DFT results

bare TiN(100), trihydrido(trimethylamine)aluminium adsorbed, 1.16 nm² cell by rev-vdW-DF2//r2SCAN+rVV10 (remark: not checked against measurements; its electronic state is in doubt) -> adsorption energy of the intact molecule, negative when bound -1.87 eV
bare Cu(111), H2O adsorbed on a full inhibitor layer of (dimethylamino)dimethyl(octyl)silane (bound by SiMe2(nOct)(NMe2) → SiC12H28N* + ½ H2; 1.3 per nm²), 1.48 nm² cell by r2SCAN+rVV10 -> shortest distance from the molecule's H to the surface's Cu 2.73 Å, net Bader charge of the adsorbed molecule -0.05 e